| Crystal | System | Method | Remark | Result |
|---|---|---|---|---|
| gaseous SiF3(NHMe) | - | PBE0-D3(BJ) | - | Si-L bond length (L bound through F) 1.577 Å; Si-L bond length (L bound through N) 1.669 Å; intrinsic atomic orbital (IAO) charge of the central Si atom 2.00 e; Bader partial charge on the Si centre 3.29 e |
| 4H-CSi | silicon-site aluminum adjacent to antisite carbon on the silicon sublattice, 4H polytype, charge -1, C1 symmetry, atom: the defect's C, with 4 C as neighbours | DFT-r2SCAN | - | largest eigenvalue of the on-site force-constant matrix (all other atoms held fixed) 23.1 eV/Å²; middle eigenvalue of the on-site force-constant matrix with all other atoms held fixed 20.3 eV/Å²; on-site force constant along the softest direction (all other atoms fixed) 19.9 eV/Å² |
| bare tungsten(110) | methoxo(methyl)bis(methylcyclopentadienyl)hafnium adsorbed on a full inhibitor layer of aniline (bound by aniline → C6H6N* + ½ H2; 2.0 per nm²), less one molecule per cell,, 1.48 nm² cell | optB88-vdW//r2SCAN+rVV10 | not checked against measurements | molecular adsorption energy (negative if bound) -1.55 eV |
| clean Ge(001)-2×1 | reaction Ga (adatom) + Ge (top layer) → Ga (top layer) + Ge (adatom) (an adatom's exchange into the top layer), 2.56 nm² cell | HSE06-D3(BJ)//r2SCAN+rVV10 | not checked against measurements | reaction barrier 0.93 eV; reverse barrier height Eb,rev 0.56 eV |